Calculated properties

Calculations on Cd$_{2}$AlIn$_{3}$O$_{8}$ [R$\bar{3}$m] with HSE06@PBE yield a calculated bandgap energy of 2.5 eV.

With DFT-PBEsol, we obtain for an isolated sheet of InGaSe$_{2}$ (remark: doubtful) an E$_{vac}$ − E$_{CBM}$ of 4.4 eV.

Calculations on CdZnTe$_{2}$ [R3m] (at 0.5 GPa) with PBE0@PBE yield a calculated minimum direct energy gap of 2.076 eV.

With DFT-r2SCAN, we obtain for an isolated sheet of gallium(II) sulfide an E$_{vac}$ − E$_{CBM}$ of 3.7 eV.

Calculations on Fe$_{2}$PtNi$_{5}$ [Pmm2] (uniaxial ε_[001] = +3%, ε$_{⊥}$ = 0) with DFT-PBEsol yield a DOS within ~0.4 eV of E$_{F}$ of 0.922 states/eV per atom, a spin polarisation near the Fermi level of -55.76 %, a largest on-site spin moment of 2.947 μ_B, an energy relative to the unstrained structure of 9.171 meV per atom and a uniaxial stress (tension positive) of 8.728 GPa.

With DFT-PBE, we obtain for Cd$_{2}$AsF [P$\bar{6}$m2] (remark: without LO-TO splitting) a highest-frequency Γ mode without LO–TO splitting of 231 cm-1.

Calculations on cubic sodium thioantimonate with DFT-PBE yield a calculated minimum direct energy gap of 2.018 eV.

Calculations on Sn$_{2}$ZnO$_{3}$ [Cmm2] with r2SCAN+D3(BJ) yield a unit cell dimension a of 5.386 Å, a length of lattice vector b of 16.16 Å, a lattice constant c of 4.672 Å, a density ρ of 5.729 g/cm^3, a ⟨d$_{NN}$⟩ of 2.067 Å and a shortest bond length from Sn to its first coordination sphere of 2.200 Å.

Calculations on Al$_{2}$PSb [R$\bar{3}$m] with DFT (LDA) yield a softest optical mode frequency at q = 0 (negative if unstable) of 112.2 cm-1.

Calculations on ZnGeO$_{2}$ [Cmc2$_{1}$] with rev-vdW-DF2 yield a mean atomic volume of 12 A^3/atom.

With DFT-PBE, we obtain for LaYAl$_{2}$O$_{6}$ [Imm2] (biaxially strained by +0.5% in the (001) plane) a calculated minimum direct energy gap of 4.216 eV.

With TPSS, we obtain for WO3 [P4/nmm] a calculated minimum direct energy gap of 0.695 eV. Measurements on WO3 (P21/c) find a smallest direct gap of 3.5 eV (direct optical gap, photoelectrochemical).

Calculations on yttrium niobate [P2$_{1}$/c] (biaxially strained by -1.2% in the (001) plane) with MACE-MPA-0 (machine-learned potential) yield an energy relative to the unstrained structure of 3.372 meV per atom and an average in-plane stress (σ$_{xx}$ + σ$_{yy}$)/2 (tensile > 0) of -3.334 GPa.

With DFT-PBEsol, we obtain for GdCuAl3 [I4mm] a formation energy of -0.5 eV per atom.

With DFT-PBEsol, we obtain for HfWO$_{5}$ [Pmn2$_{1}$] (same cell size and shape as TiWO$_{5}$) a calculated bandgap energy of 0.9 eV.

Calculations on ZrSiC$_{2}$ [P3m1] with DFT-PBEsol yield a formation energy of 0.0 eV per atom.